DFT results

Formula, Symmetry, System, Functional, Remark, Result, measured
H1 Ho1 S2, P21/m, -, r2SCAN, 4f moments left out, net spin moment 0.00 μB per atom, -
Ge1 O1, P212121, -, r2SCAN, -, ΔE_f -1.17 eV atom⁻¹, "Ge1 O1 (phase not stated): formation enthalpy = -261.9 kJ/mol (298.15 K, brown form)"
Bi1 La1 Sn1, Cmcm, -, PBEsol, -, G-modulus 34 GPa; E-modulus 86 GPa, -
In3 Se4, R-3m, "wavelength: 633, thickness: 10", r2SCAN, -, colour coordinate a* -4; b* -9; C*_ab 10; integrated solar absorptance A_sol of an optically flat surface 62 %; luminous transmittance in daylight (10 nm film) 64 %; bandwidth of hyperbolic dispersion 0.85 eV, -
cubic GaP, -, temperature: 600, r2SCAN, -, "κ_L along the highest-κ direction at 600 K (r2SCAN, BTE) 42.35 W/m-K; κ_L (avg., isotopically pure, 600 K, r2SCAN-BTE) 44.12 W/m-K; four-phonon scattering fraction for heat-carrying modes at 600 K from the Boltzmann transport equation with r2SCAN 27.3 %; mean free path above which phonons carry half of the heat at 600 K (Boltzmann transport, r²SCAN) 272.8 nm; r2SCAN-BTE κ_l ∥ a at 600 K 42.35 W/m-K; BTE-calculated b-direction phonon thermal conductivity κ_ph at 600 K in r2SCAN 42.35 W/m-K", -
Mg3 O8 V2, R-3m, (02-21) facet, r2SCAN, -, surface energy γ 1.04 J/m², -
O1 Sc4, I41/amd, -, "r2SCAN+rVV10, for the best-conducting or the mean polarisation", above a zero of ε1 at 0.19 eV that is too damped to count, lowest plasmon energy for the most conductive or the average polarisation 8.84 eV, -
C3 Sn1 Ti4, P63/mmc, -, r2SCAN, -, ΔE_f -0.91 eV atom⁻¹, -
Hg3 P8, P-3m1, -, HSE06, -, theoretical energy gap 1.33 eV, -
Ag2 O2 Pd1, Immm, -, r2SCAN, -, ΔE_f -0.32 eV atom⁻¹, -
Lu3TaO7, C2221, -, r2SCAN, -, "κ_L along the highest-κ direction at room temperature (r2SCAN, BTE) 2.65 W/m-K", -
titanite-type CaAlSiO4F, -, -, "r2SCANh, of the electrons alone, at long wavelengths", -, refractive index anisotropy (Δn) 0.034; index of refraction (n) 1.648, -
Ba2 O5 Se1, I4mm, -, HSE06+D3, -, theoretical direct band gap 4.03 eV; theoretical E_g^SOC 4.03 eV; ρ_calc 5.46 g/cm³; energy relative to competing phases 47 meV per atom, -
O6 V1 Y3, Cmc21, temperature: 300, r2SCAN, without scattering by spins, "κ_L along the highest-κ direction at room temperature (r2SCAN, BTE) 6.09 W/m-K; κ_L (avg., isotopically pure, 300 K, r2SCAN-BTE) 4.70 W/m-K; r2SCAN-BTE κ_l ∥ a at room temperature 4.61 W/m-K; BTE-calculated b-direction phonon thermal conductivity κ_ph at room temperature in r2SCAN 3.40 W/m-K; c-axis phonon thermal conductivity κ_ph at room temperature (Boltzmann transport equation, r²SCAN meta-GGA) 6.09 W/m-K", -
Y2ScN3, P-3m1, -, HSE06, -, "largest principal value of the lattice thermal conductivity tensor at room temperature (HSE06, phonon BTE) 12.73 W/m-K; κ_L/κ_L,bulk for a grain size of 50 nm (HSE06, 300 K) 62.2 %", -
In4SnO8, C2/m, "temperature: 300, mass of: In, mass: 27.0", "Boltzmann equation in the hybrid HSE06, with In's mass set to 27", -, "average lattice thermal conductivity at room temperature from the Boltzmann transport equation (HSE06, mass of one element changed) 11.36 W/m-K; lattice thermal conductivity along the most conductive direction at room temperature from the Boltzmann transport equation (HSE06, atomic mass of one element changed) 19.68 W/m-K; lowest directional κ_L at room temperature from the HSE06 phonon Boltzmann transport equation with one element's mass modified 6.32 W/m-K; κ_ph along the most conductive direction divided by κ_ph along the least conductive at room temperature (Peierls–Boltzmann equation, HSE06, one element's mass artificially changed) 3.11; isotopically pure κ_lat at room temperature (orientational average, phonon BTE, HSE06, mass substitution on one element) 11.43 W/m-K; mean relative phonon linewidth at room temperature (BTE, HSE06, one element's mass changed) 1.47 %", -
N3 Sc2 Zr1, Immm, anion: N, r2SCAN, -, hydrolysis energy (forming NH3) -1.45 eV per H₂O, -
Ga1 Ho3 S6, Cmc21, (110) facet, r2SCAN+rVV10, -, surface energy γ 0.80 J/m², -
Al1 Si1 Te3, P-31m, temperature: 300, "Boltzmann equation in PET-MAD, on a structure that the potential relaxed and DFT didn't", -, "coherence (tunnelling) conductivity normalised to total κ_L at room temperature (BTE, MLIP force constants) 3.96 %; proportion of heat-carrying phonon scattering due to 4-phonon interactions at room temperature (Peierls-Boltzmann equation, machine-learning force field) 5.8 %; phonon mean free path at 50% cumulative lattice thermal conductivity at room temperature (BTE, machine-learning potential) 49.1 nm; MLIP lattice thermal conductivity in the a direction at room temperature from the phonon BTE 6.29 W/m-K; lattice thermal conductivity along the b axis at room temperature from the Boltzmann transport equation with a machine-learning potential 6.29 W/m-K; lattice thermal conductivity along [001] at room temperature obtained by solving the BTE with MLIP force constants 0.87 W/m-K", -
Na2 P1 Rb1, Pmmn, -, r2SCAN+rVV10, -, cell volume per atom 29.2 A^3/atom, -
Ba1 Bi2 O6, P-31m, -, r2SCAN+rVV10, -, ρ_calc 6.98 g/cm³; energy relative to competing phases 8 meV per atom; atomisation energy per atom 4.26 eV atom⁻¹, -
Ba1 Pd1 Si3, I4mm, -, r2SCAN, -, ρ_calc 5.46 g/cm³; energy relative to competing phases 30 meV per atom; atomisation energy per atom 4.52 eV atom⁻¹; total density of states (TDOS) at E_F 0.35 per eV per atom, -
rock salt SnTe, Fm-3m, -, "r2SCAN+rVV10, quasi-harmonic to first order", -, "α_V B_T (300 K, r²SCAN) 3.38 MPa/K; Grüneisen parameter γ at room temperature (r2SCAN+vdW) 2.629; mean linear thermal expansion coefficient at room temperature from r2SCAN 24.6 ppm/°C", "linear thermal expansion coefficient = 21 10⁻⁶/K (cubic, 270 K)"
Hf1 S2, P-3m1, -, r2SCAN, -, ρ_calc 5.70 g/cm³; energy relative to competing phases -96 meV per atom; atomisation energy per atom 5.89 eV atom⁻¹, density = 6.03 g/cm³
chalcopyrite MgSnAs2, I-42d, -, "AMSET without the carriers' screening of phonons (r2SCAN's bands fitted to HSE06's, with spin-orbit coupling)", -, fraction of hole scattering due to polar phonons in the pure crystal at 600 K 91 %; AMSET peak σS² along the most favorable axis divided by σS² along the least favorable axis at equal p-type doping and 600 K 1.0; maximum p-type power factor along the best axis at 600 K from AMSET 23.6 μW/(cm K²); p-type conductivity at p = 10¹⁹ cm⁻³ and 600 K (AMSET) 51 S/cm; hole mobility at p = 10¹⁹ cm⁻³ and 600 K (AMSET) 32 cm2/V·s, -
ScNbN2, P63/mmc, (10-10) surface, r2SCAN, -, surface energy γ 2.41 J/m², -
Nb1 P1 Rh1, Pnma, -, r2SCAN+rVV10, -, G-modulus 94 GPa; E-modulus 250 GPa, -
Al1 In1 Te2, I4/mcm, -, r2SCAN, -, conduction-band effective mass 0.39 m₀, -
dolomite-type BaTi(BO3)2, -, -, HSE06, -, "κ_ph(300 K) along a from HSE06 Boltzmann transport calculations 4.20 W/m-K; phononic thermal conductivity κ_ph parallel to the crystallographic b axis at room temperature from the BTE at the HSE06 level 4.20 W/m-K; phonon thermal conductivity along c at room temperature from Boltzmann transport calculations with the HSE06 hybrid functional 1.30 W/m-K; mean free path above which phonons carry half of the heat at room temperature (Boltzmann transport, HSE06) 3.1 nm; mean lattice contribution to the thermal conductivity at room temperature with all elements monoisotopic (Boltzmann equation, HSE06) 3.27 W/m-K; fractional four-phonon scattering rate Γ_4/Γ_tot of heat-carrying phonons at room temperature from the HSE06 Boltzmann transport equation (BTE) 19.2 %", -
Mo1 O3 Y1, Pnma, -, r2SCANh, -, cell volume per atom 12.1 A^3/atom, -
S, Pnnm, (112) facet, r2SCAN+rVV10, -, surface energy γ 0.14 J/m², -
LaIrIn2, Pbcm, no spin, r2SCAN, -, ρ_calc 9.97 g/cm³; atomisation energy per atom 4.67 eV atom⁻¹; total density of states (TDOS) at E_F 0.418 per eV per atom, -